DFT results

We ran r2SCAN ΔSCF on Ti on Zr's site next to interstitial O in monoclinic ZrO2 (P21/c) (charge +2, atom: O with 2 O at 1.46 to 1.48 Å, 1 Ti at 2.22 Å and 1 Zr at 2.69 Å, part of the defect) (remark: such values missed their lab check) and found that its O 1s initial-state CLS vs. site-averaged O in the defect-free host is 5.81 eV.

We ran r2SCAN ΔSCF on r2SCAN+rVV10 geometries on an O atom (in C4H12NO3Si; bonded to H and O; donating an H bond to O) of the adsorbed product of the step O-SiH2(NEt2)* + O3 → O-SiH2(NEtCHMe-OOOH)* (earlier: SiH2(NEt2)2 binds at O-H and loses NEt2 as HNEt2) on OH-terminated α-cristobalite SiO2(101) bearing 4.9 single Si–OH groups per square nanometer (areal coverage of 0.61 per square nanometer) (remark: its lab check passed, but had no case like this; the product may have lower forms) and found that its O 1s core-level shift excluding final-state screening, relative to the same line of the substrate is 1.68 eV.

We ran r2SCAN ΔSCF on r2SCAN+rVV10 geometries on an O atom (in C5HF6O2; bonded to C, and to Y of the surface; one of 2 alike) of reacted hexafluoroacetylacetone (enol) (split into C5HF6O2 (on Y) and H (on O)) on surface-hydroxylated bixbyite-structured Y2O3(111) bearing 3.1 bridge-bonded OH per nm² (areal coverage of 0.52 per square nanometer) (remark: not checked against measurements; other products may be lower) and found that its initial-state part of the O 1s shift (relative to O bonded to C in gaseous Hhfac) is -1.39 eV.

We ran r2SCAN ΔSCF on r2SCAN+rVV10 geometries on an O atom (bonded to C) of intact adsorbed Co(CO)3(NO) on bare Ru(0001) slab (areal coverage of 0.99 per square nanometer) (remark: not checked against measurements; partly dissociated, with a bond stretched by over 18%) and found that its O 1s BE shift, initial-state part (adsorbate-free surface WF added, reference: O bonded to C in gas-phase Co(CO)3(NO)) is -0.23 eV.